Simulation summary

According to DD-PBE0+SOC, Rb2LiAlF6 in P-3m1 (biaxial ε_∥ = -2%, (11-20) plane) has a calculated minimum direct band gap of 13.24 eV.

According to PET-MAD-S 1.6 (machine-learned potential), GaAl4P5 in I-4 (biaxial ε_∥ = -0.5%, (110) plane) has a volume per atom of 20.3 Å^3/atom.

At the hybrid DFT (HSE06) level, Heusler Co2MnGa in Fm-3m shows a DOS within ~0.2 eV of E_F of 0.277 states/eV per atom, a spin polarization near E_F of -10.56 % and a maximum site-projected spin moment of 3.998 μ_B. As measured, it has an ordered moment of 3 μB (L21, for Mn).

At the DFT (r2SCAN) level, Al2RuPd in Fm-3m shows a DOS within ~0.2 eV of E_F of 0.330 states/eV per atom.